We ran transition-state theory on RPBE with r²SCAN+rVV10's prefactor on a single Al adatom at an A step (with a square microfacet) of Au(111) (remark: the same calculation in r2SCAN+rVV10 missed its lab check on barriers; a lower site may have been missed; the adatom is metastable, as it's lower once it enters or rearranges the surface; only a scale, as the barrier is under 3 kT) and found that its Γ_hop per path on the terrace at 25 °C is 4.3e+11 s⁻¹, its Γ_hop per path on the terrace at 100 °C is 6.6e+11 s⁻¹, its Γ_hop per path on the terrace at 250 °C is 1.1e+12 s⁻¹ and its Γ_hop per path on the terrace at 400 °C is 1.4e+12 s⁻¹.
When a single Al adatom at an A step (with a square microfacet) of Ir(111) is calculated with transition-state theory on RPBE with r²SCAN+rVV10's prefactor (remark: the same calculation in r2SCAN+rVV10 missed its lab check on barriers), the Γ_hop per path on the terrace at 25 °C is 8.4e+08 s⁻¹, the Γ_hop per path on the terrace at 100 °C is 4.8e+09 s⁻¹, the Γ_hop per path on the terrace at 250 °C is 3.4e+10 s⁻¹ and the Γ_hop per path on the terrace at 400 °C is 1e+11 s⁻¹.